First-principles data

bare non-crystalline Al₂O₃, surface Al atom (bonded to 5 O; 2.4 Å below the adsorbate-free surface's top heavy atom) beside intact adsorbed ZrCl4, coverage 0.90 per nm² by HSE06 ΔSCF on r2SCAN+rVV10 geometries (remark: its lab check passed, but had no case like this; one small patch, and a learned potential made the glass; its calibration, in a metal, may not carry over; at best metastable, as a reacted form is lower) -> Al 2p3/2 core-level binding energy (CLBE, from the surface's pre-adsorption vacuum level, aligned to one measured peak) 80.25 eV
gaseous CuCl(NCMe), name: (acetonitrile)chlorocopper by binary-encounter-Bethe (BEB) theory on G0W0 levels//ωB97X-D3(BJ) (remark: not checked against measurements) -> total electron-impact ionization cross section at 70 eV 13.0 Å², total electron-impact ionization cross section at 100 eV 13.3 Å², total electron-impact ionization cross section at 200 eV 11.6 Å², total electron-impact ionization cross section at 500 eV 7.58 Å², total electron-impact ionization cross section at 1000 eV 4.83 Å²
cobalt (Co) in P6₃/mmc, freestanding 0.79 nm thick membrane with (0001) surface orientation, made, 4 atomic layers, with 9.6 Cl atoms/nm² adsorbed in an ordered layer on the top face, 300 K, current along [1-100] by PBEsol (remark: not checked against measurements; a lower magnetic state may have been missed; the adsorbed atoms are so close that they probably repel and overlap) -> conductance per unit width in the ballistic limit (Fermi energy shifted by -0.2 eV) 10.2 G₀/nm, conductance per unit width in the ballistic limit (Fermi energy shifted by -0.1 eV) 10.6 G₀/nm, conductance per unit width in the ballistic limit (Fermi energy shifted by +0.1 eV) 12.7 G₀/nm, conductance per unit width in the ballistic limit (Fermi energy shifted by +0.2 eV) 13.2 G₀/nm
isolated iron adatom on Ru(0001) at full hydrogen coverage of the fcc hollows, including any reaction with the surface by RPBE (remark: the same calculation in r2SCAN+rVV10 missed its lab check; it reacts with the surface, and a lower structure may well be missing) -> E_b = E_slab + E_atom − E_slab+atom 2.65 eV
the gas-phase dissociation VHEt3 → VHEt2 + C2H5 by ωB97M-V//ωB97X-D3(BJ) (remark: not checked against measurements) -> dissociation energy at 0 K 1.72 eV
α-cristobalite SiO₂(101) surface with 4.9 single silanol groups per nm², Br atom (bonded to Ta; Br-Ta 2.40 Å) of intact adsorbed TaBr5, coverage 0.61 per nm² by HSE06 ΔSCF on r2SCAN+rVV10 geometries (remark: not checked against measurements) -> Br 3d5/2 chemical shift referenced to gas-phase TaBr₅, mean of 5 Br bonded to Ta -0.68 eV
ligand-dissociation step Rh(cyclo[CCHCHCHCH])(CH₂CHCHCH₂)* ⟶ Rh(CH₂CHCHCH₂)* + cyclo[CCHCHCHCH]* at the Rh(100) surface by rev-vdW-DF2 -> rhodium-carbon distance in the activated complex (bond being broken) 2.96 Å, magnitude of the imaginary frequency at the transition state in the rigid-slab approximation 45 cm⁻¹, net adsorbate charge at the transition state from Bader analysis -0.36 e, zero-point energy correction to the forward activation energy -0.02 eV
m-HfO₂(001)/a-SiO₂ heterostructure, O atom (bonded to 2 Si at 1.62 to 1.65 Å with an angle of 109°; 5.3 Å from the defect's centre; 2.0 Å into the amorphous SiO2 from the interface) at an O vacancy (charge 0; 6.2 Å into the amorphous SiO2 from the interface) in a stack by HSE06 (remark: one small model of the interface) -> ground-state O partial charge from intrinsic atomic orbitals -0.91 e
boron nitride (BN) in F-43m, N_B defect, net spin 0 μB at charge 0 and 1 μB at charge -1 by DD-r2SCAN (remark: a lower electronic state was found; from an extrapolated curve; such values missed their lab check) -> E_rel (q = -1, from the q = 0 geometry) 2.60 eV, S_HR in charge state -1, from the geometry of charge state 0 32
oxygen interstitial (O_i) in the vicinity of the Al₂O₃–4H-SiC(0001) interface, 0.4 Å into the amorphous Al2O3 from interface 2, the C face, (000-1), of 4H-SiC against Al2O3, bonded to 1 C + 2 Si at charge +2, bonded to 1 Al + 1 C at charge -2 by r2SCAN (remark: one site in one model; a metastable level in HSE06; its depth differs with its charge; the same calculation in HSE06 missed its lab check) -> +2/+1 trap level above the valence band edge of 4H-SiC 0.27 eV
amorphous In-Zn oxide (In:Zn = 1:2), metal with a share of the trapped electrons at an O vacancy holding one H (charge -1; with two electrons trapped on metals) by HSE06 on r2SCAN geometries (remark: such values missed their lab check; a learned potential made the glass; most sites may ionize in a larger cell; some sites include a lasting rearrangement of the glass; most sites are probably less stable than at charge +1) -> average magnitude of C_Q(⁶⁷Zn) over 19 such Zn sites 22.7 MHz, minimum absolute nuclear quadrupole coupling constant C_Q of zinc-67 among 19 sites where that atom is zinc 7.0 MHz, maximum magnitude of the ⁶⁷Zn quadrupolar coupling constant C_Q over 19 sites where that atom is Zn 47.4 MHz, standard deviation (1σ) of the magnitude of the ⁶⁷Zn quadrupolar coupling constant C_Q over 19 Zn sites 12.6 MHz, magnitude of the ⁶⁷Zn quadrupole coupling constant C_Q (e²qQ/h), mean of 4 sites bonded to 2 O 43.5 MHz, magnitude of the ⁶⁷Zn quadrupole coupling constant C_Q (e²qQ/h), mean of 15 sites bonded to 3 O 17.1 MHz
the reaction Ti(C6H6)2(g) + 3/2 N2H4(g) → TiN(s) + 2 C6H6(g) + 2 NH3(g) by r2SCAN+rVV10//rev-vdW-DF2 (remark: this method missed its lab check, putting depositions too far uphill) -> ΔE_rxn (electronic) -5.92 eV, free energy change of the reaction at 200 °C, 1 bar of each gas -6.93 eV, free energy change of the reaction at 300 °C, 1 bar of each gas -7.12 eV, free energy change of the reaction at 400 °C, 1 bar of each gas -7.31 eV